When TiNbCo₄Al₂ (space group Pmm2) is calculated with DFT (PBEsol), the formation energy from the elements is -0.3 eV per atom.
We ran DFT (r2SCAN) on Ge₂Bi₂Se₂Te₃ (space group Cm) (remark: doubtful: it includes the strain energy of another functional's geometry) and found that its formation energy from the elements is -0.1 eV per atom.
We ran MACE-MPA-0 (machine-learned potential) on MgZn₅O₆ (space group Cm) and found that its formation energy from the elements is -1.8 eV per atom.
When L10 FePd (space group P4/mmm) (ferromagnetic configuration) is calculated with DFT-LDA, the formation energy from the elements is 0.0 eV per atom.
When ErNiGa (space group Pnma) is calculated with DFT (PBE), the formation energy from the elements is -0.7 eV per atom.
When Pb2ZrRuO6 (space group P4/mmm) is calculated with r2SCAN+rVV10 (remark: doubtful: it includes the strain energy of another functional's geometry), the formation energy from the elements is -2.0 eV per atom.
We ran DFT (PBEsol) on Pb₅HgSTe₅ (space group Cm) and found that its formation energy from the elements is -0.2 eV per atom.
When ZrCr2N3 (space group P-3m1) is calculated with PET-OMat-S (machine-learned potential), the formation energy from the elements is -0.8 eV per atom.
When BaHfS3 (space group P4mm) is calculated with MACE-MPA-0 (machine-learned potential), the formation energy from the elements is -1.8 eV per atom.
When marcasite-type RuAs2 (space group Pnnm) is calculated with DFT (r2SCAN), the formation energy from the elements is -0.5 eV per atom.
When Lu2Pd2Pb (space group P4/mbm) is calculated with DFT (r2SCAN) (remark: doubtful: it includes the strain energy of another functional's geometry), the formation energy from the elements is -0.9 eV per atom.
We ran DFT-LDA on ZnAl₂SnO₆ (space group P3̄m1) (remark: doubtful: it includes the strain energy of another functional's geometry) and found that its formation energy from the elements is -2.4 eV per atom.